Relaxed structures from a DFT study of the gas-phase abstraction CuI + SiCl3 → Cu + SiCl3I

They can include metastable forms and fragments. Learned potentials proposed many of the starting structures.

The reactants' complex (3 Cl, 1 Cu, 1 I and 1 Si atoms, doublet), relaxed in ωB97X-D3(BJ):
6
pbc="F F F"
Cu -0.773 0.313 -1.235
I -0.272 1.732 -3.075
Cl -1.504 -1.149 0.452
Si 0.404 -0.17 0.655
Cl 0.343 0.897 2.376
Cl 1.803 -1.624 0.827
